HI adsorbed on fluorinated monoclinic HfO2(-111), with 18.3 F per nm², coverage 0.76 per nm², intact by RPBE-D3//r2SCAN+rVV10 (remark: not checked against measurements; the surface is metastable, as it has a lower form; a bond of the surface opens) → ΔE_ads (negative means binding) -0.21 eV
wurtzite-type AlN with boron substituted on 8.33% of the cation sites, (0001) film at -2% biaxial strain, one quasi-random Al44B4N48 cell by r2SCAN+rVV10 (remark: not checked against measurements) → c-axis longitudinal acoustic velocity with piezoelectric stiffening 11.61 km s⁻¹
wurtzite-type GaN(0001) capacitor with N-terminated ZrN(111) electrodes at zero bias, 8 cation planes thick, rock-salt ZrN strained to fit the film, abrupt single-domain model, planes counted from the interface that the polarization points away from by r2SCAN+rVV10 (remark: not checked against measurements) → cation–anion polar displacement along the film normal in cation plane 1 0.64 Å, cation–anion polar displacement along the film normal in cation plane 2 0.66 Å, cation–anion polar displacement along the film normal in cation plane 3 0.65 Å, cation–anion polar displacement along the film normal in cation plane 4 0.65 Å, cation–anion polar displacement along the film normal in cation plane 5 0.65 Å, cation–anion polar displacement along the film normal in cation plane 6 0.65 Å
isolated neutral Cu–Hf atom pair, lowest electronic state found, head-on collision, by centre-of-mass energy by scalar-relativistic CCSD(T) (remark: not checked against measurements) → apsis of the collision at 300 eV 0.854 Å
reaction Ru(C2H5)Cp(CO)2* + O* → Ru(C2H4)Cp(CO)2* + OH* on Ru(0001) precovered with 5.0 O per nm², 1.59 nm² cell by harmonic transition-state theory on r2SCAN+rVV10//rev-vdW-DF2 (remark: the same calculation in rev-vdW-DF2 missed its lab check on clean surfaces' barriers; may be too fast, as any rise to the separated fragments isn't counted) → log10(kf/s⁻¹) at 200 °C, per site at unit coverages -3.1, log10(kf/s⁻¹) at 300 °C, per site at unit coverages -0.4, log10(kf/s⁻¹) at 400 °C, per site at unit coverages 1.4
one Ar atom on free-standing graphene with a single C vacancy, at the transition state for passing through by r2SCAN+rVV10 → d⊥ from the sheet midplane 0.05 Å, distance to the centre of the defect measured parallel to the sheet 0.20 Å, Bader net charge Q_Ar 0.19 e, minimum Ar(guest)–C(sheet) distance 1.87 Å, enlargement of the opening, measured as the mean in-plane movement of the guest's nearest neighbours away from it 0.39 Å, maximum displacement of the membrane atoms 1.06 Å
Ta((CH3)3CN)(NH) adsorbed on N-terminated ε-TaN(10-11) by optB88-vdW//rev-vdW-DF2 (remark: the same calculation in rev-vdW-DF2 missed its lab check) → formation energy (reference phases: Ta(s), CH4(g), NH3(g), H2(g)) -0.25 eV
adsorbed manganese cluster of 3 atoms on single-layer MoS2, lowest form found, unreacted with the surface by rev-vdW-DF2 (remark: the same calculation in r2SCAN+rVV10 missed its lab check; rests on an intact structure that is metastable against reacting with the surface; its magnetic state differs between methods) → energy released per atom when isolated adatoms aggregate into the cluster (positive if exothermic) 0.84 eV, energy cost of splitting off one atom as an isolated adatom 1.45 eV, cohesive energy per atom of the adsorbed cluster, including its bonding to the surface, vs. free atoms (positive = bound) 1.82 eV
dissociative ionization of gaseous TaF5(PH3) by electron impact to give TaF5 + PH3⁺ + 2 e⁻ by ωB97M-V//ωB97X-D3(BJ) (remark: not checked against measurements) → reaction threshold energy from thermochemistry at 0 K 10.40 eV
gas-phase reaction Ti(CF3)(OMe)3 → Ti(OMe)3 + CF3 by PBE0-D3(BJ) → Ti-C bond length to the leaving ligand in the reactant 2.158 Å, Wiberg-Mayer bond order to the leaving group (total) 0.69, reciprocal of the compliance constant of the bond that breaks 178 N/m, QTAIM charge of the leaving ligand in the reactant -0.59 e, electronic dissociation energy to unrelaxed fragments 298 kJ/mol
vacancy-compensated Ga-doped Hf0.5Zr0.5O2 (monoclinic, P21/c) with 6.25% Ga on cation sites and 1.56% vacancies on O sites, clamped to the polar phase's (001) plane at +1% biaxial strain, in its own lowest orientation, one quasi-random Hf15Zr15Ga2O63 cell by r2SCAN+rVV10 → average Bader charge of Ga 2.00 e, average Bader charge of Hf 2.72 e, average Bader charge of Zr 2.68 e, average Bader charge of O -1.35 e
a free-standing (010) film of 7 cation layers cut from brookite (Pbca) TiO2, indexed on a 9.2 × 5.4 × 5.1 Å cell, bare by LDA on r2SCAN+rVV10 geometries (remark: not checked against measurements) → surface energy per unit area (mean of both faces) 1.19 J m-2, absolute vacuum-level difference between the two surfaces 0.01 eV
dissociation of adsorbed AlBrI3 into adsorbed AlI3 and Br on the Al/Sc-terminated Al3Sc(111) surface by r2SCAN+rVV10//rev-vdW-DF2 (remark: this method puts whole depositions too far uphill) → ΔrE for separately adsorbed species -0.88 eV
In-Ga-Zn oxide (amorphous, 1:3:2 metal atomic ratio), O atom (bonded to 2 In and 2 Ga; 2.46 Å from the defect) at an O vacancy holding one H (charge -1; as H on metal; the missing O was bonded to 1 In, 1 Ga and 2 Zn; nearest metals Zn at 1.4 Å, Ga at 1.6 Å, Zn at 2.3 Å, In at 2.4 Å and Ga at 3.4 Å) by r²SCAN (remark: not checked against measurements; a learned potential made the glass; it may ionize in a larger cell; metals trap two of the electrons, and in HSE06 such forms are almost never as stable as charge +1; without the cell's charged background, about 0.2 eV higher per unit of positive charge; with the core hole its sign may differ) → initial-state oxygen 1s core-electron binding energy minus its mean value in the film without defects -0.02 eV, change in the atom's initial-state O 1s binding energy on introducing the defect -0.42 eV
adsorbate-free W (110) facet, surface W atom (bonded to H and 10 W, and to S of the adsorbate; level with the adsorbate-free surface's top heavy atom) beside reacted BuSH (split into C4H9S (on W) and H (on W)), coverage 0.88 per nm² by RPBE ΔSCF on r2SCAN+rVV10 geometries (remark: its lab check passed, but had no case like this; other products may be lower) → W 4f7/2 XPS peak position on a Fermi-referenced binding-energy scale calibrated with one measured line 31.26 eV, W 4f7/2 relative binding energy (substrate line set to zero) -0.13 eV
vapor-phase ligand metathesis of SiCl4 with AlH3 giving SiHCl3 and AlH2Cl by transition-state theory with Eckart tunneling on ωB97M-V//ωB97X-D3(BJ) (remark: not checked against measurements) → log10 of the high-pressure-limit rate constant (cm³ molecule⁻¹ s⁻¹) at 100 °C -15.0, log10 of the high-pressure-limit rate constant (cm³ molecule⁻¹ s⁻¹) at 200 °C -14.6, log10 of the high-pressure-limit rate constant (cm³ molecule⁻¹ s⁻¹) at 300 °C -14.4, log10 of the high-pressure-limit rate constant (cm³ molecule⁻¹ s⁻¹) at 400 °C -14.2